{"compound": "gaseous SiH3F⁺", "system": "doublet, in loosely held pieces, cation of: fluorosilane", "method": "ωB97X-D3(BJ)", "minimum internuclear distance r_min(Si–H) [Å]": 1.489, "d(Si–F) [Å]": 1.554}
{"compound": "gaseous SiH3(nBu)⁺", "system": "doublet, cation of: butylsilane", "method": "ωB97X-D3(BJ)", "shortest center-to-ligand Si-H distance [Å]": 1.472, "longest Si(center)–H(ligand) distance [Å]": 1.477, "Si–C distance (center to ligand) [Å]": 2.077, "smallest angle subtended at silicon by its carbon and hydrogen neighbours [deg]": 98, "largest ∠C–Si–H [deg]": 104, "θ_H-Si-H [deg]": 116}
{"compound": "gaseous SiH2(C2H4)⁻", "system": "doublet, rearranged, anion of: (ethylene)dihydridosilicon", "method": "ωB97X-D3(BJ)", "remark": "the ion is at best metastable", "minimum internuclear distance r_min(Si–H) [Å]": 1.537, "minimum internuclear distance r_min(Si–C) [Å]": 1.998}